Simulation summary

formula  system  method  remark  ¹⁷O quadrupolar coupling constant C_Q [MHz]  electric field gradient asymmetry parameter
amorphous InGaZnO₄ quenched at 3 K/ps  O atom (bonded to 3 In and 1 Ga; 3.73 Å from the defect) at interstitial H (charge -1; as a hydroxyl; nearest metals Ga at 2.4 Å, In at 2.4 Å, Zn at 2.4 Å, In at 2.7 Å and Ga at 3.4 Å)  r2SCAN meta-GGA  such values missed their lab check; a learned potential made the glass; metals trap two of the electrons, and in HSE06 such forms are almost never as stable as charge +1; includes a lasting rearrangement of the glass  2.81  0.62